Computed values

r2SCAN gives Hf2Fe3Pt (P63/mmc, hexagonal) an interband ε2 (3 eV) of 15 and an interband ε2 (5 eV) of 8.4. r2SCAN predicts that Sr4AgGa3 (Pmm2, orthorhombic) has an interband ε2 (0.5 eV) of 59, an interband ε2 (0.75 eV) of 31, an interband ε2 (1 eV) of 19, an interband ε2 (1.25 eV) of 18, an interband ε2 (1.5 eV) of 16 and an interband ε2 (2 eV) of 9.7. r2SCAN gives CrTiN2 (R-3m) an interband ε2 (0.5 eV) of 16, an interband ε2 (0.75 eV) of 9.8, an interband ε2 (1 eV) of 16, an interband ε2 (1.25 eV) of 14, an interband ε2 (1.5 eV) of 9.3 and an interband ε2 (2 eV) of 8.6. r2SCAN gives Co2ZnAl (P4/mmm, tetragonal) an interband ε2 (0.5 eV) of 49, an interband ε2 (0.75 eV) of 58, an interband ε2 (1 eV) of 31, an interband ε2 (1.25 eV) of 26, an interband ε2 (1.5 eV) of 25 and an interband ε2 (2 eV) of 21. r2SCAN+rVV10 predicts that LaI2 (I4/mmm) has an interband ε2 (0.5 eV) of 0.51, an interband ε2 (0.75 eV) of 2.7, an interband ε2 (1 eV) of 5.3, an interband ε2 (1.25 eV) of 6.9, an interband ε2 (1.5 eV) of 2.9 and an interband ε2 (2 eV) of 1.7. r2SCAN gives Sn5Sb (P6/mmm, hexagonal) an interband ε2 (3 eV) of 6.1 and an interband ε2 (5 eV) of 4.6. r2SCAN predicts that CeNiB4 (I4/mmm) has an interband ε2 (3 eV) of 11 and an interband ε2 (5 eV) of 7.4. r2SCAN gives KCoOsP2 (I-4m2) an interband ε2 (0.5 eV) of 12, an interband ε2 (0.75 eV) of 3.7, an interband ε2 (1 eV) of 4.7, an interband ε2 (1.25 eV) of 7.9, an interband ε2 (1.5 eV) of 10 and an interband ε2 (2 eV) of 14.